Compound; Symmetry; Case; experiment; Functional; Result
FeK3As2; Ibam, No. 72; -; -; r²SCAN; "crystal density 2.95 g/cc; formation energy with respect to competing phases 20 meV per atom; crystal binding energy relative to isolated atoms 2.60 eV per atom"
RuFeF6; R-3, No. 148; -; -; r2SCAN+U; crystal density 4.53 g/cc
Al3GaV2Zr3; P63/mcm, No. 193; no spin; -; r²SCAN; "crystal density 5.56 g/cc; crystal binding energy relative to isolated atoms 4.78 eV per atom; DOS at EF 0.941 per eV per atom"
CsKAgSb; Pbcm; -; -; r2SCAN+rVV10; "crystal density 4.52 g/cc; formation energy with respect to competing phases 10 meV per atom; crystal binding energy relative to isolated atoms 2.40 eV per atom"
TlMn2AsTe; P4/nmm, No. 129; -; -; r2SCAN+rVV10; "crystal density 6.75 g/cc; formation energy with respect to competing phases 27 meV per atom; crystal binding energy relative to isolated atoms 3.36 eV per atom"
VBeKO4; P-3m1, No. 164; -; -; r2SCAN+rVV10; "crystal density 2.79 g/cc; formation energy with respect to competing phases 46 meV per atom; crystal binding energy relative to isolated atoms 5.67 eV per atom"
LiFeF5; C2/c; -; -; r2SCAN+U; "crystal density 3.23 g/cc; formation energy with respect to competing phases 12 meV per atom"
PbSrF4; P4/mmm, No. 123; -; -; r2SCAN+rVV10; "crystal density 6.22 g/cc; formation energy with respect to competing phases 5 meV per atom; crystal binding energy relative to isolated atoms 4.86 eV per atom"
spinel V2LiO4; -; -; -; r2SCAN+U; crystal density 4.09 g/cc
magnesium bromate; P21/c, No. 14; -; -; r²SCAN; "crystal density 3.52 g/cc; formation energy with respect to competing phases 131 meV per atom; crystal binding energy relative to isolated atoms 2.92 eV per atom"
WMnSr2O6; R-3, No. 148; -; WMnSr2O6 (cubic, (NH4)3FeF6 type, Fm-3m): density 6.59 g/cm³ (calculated from lattice constant); r²SCAN; "crystal density 6.58 g/cc; formation energy with respect to competing phases -36 meV per atom; crystal binding energy relative to isolated atoms 5.97 eV per atom"
TlBO2; P-6m2; -; -; r²SCAN; "crystal density 6.46 g/cc; formation energy with respect to competing phases 31 meV per atom; crystal binding energy relative to isolated atoms 5.43 eV per atom"
Tc3Nb4Si; P4mm, No. 99; -; -; r²SCAN; "crystal density 9.07 g/cc; formation energy with respect to competing phases 205 meV per atom; crystal binding energy relative to isolated atoms 6.47 eV per atom; DOS at EF 0.73 per eV per atom"
K4(CO3)(O2); P21; -; -; r²SCAN; "crystal density 2.43 g/cc; formation energy with respect to competing phases 23 meV per atom; crystal binding energy relative to isolated atoms 4.12 eV per atom"
TlNa3SiO4; P-1, No. 2; -; -; r²SCAN; "crystal density 4.72 g/cc; formation energy with respect to competing phases 48 meV per atom; crystal binding energy relative to isolated atoms 4.42 eV per atom"
Al2BiLaO6; Pmc21, No. 26; -; -; r²SCAN; "crystal density 7.52 g/cc; formation energy with respect to competing phases 34 meV per atom; crystal binding energy relative to isolated atoms 5.98 eV per atom"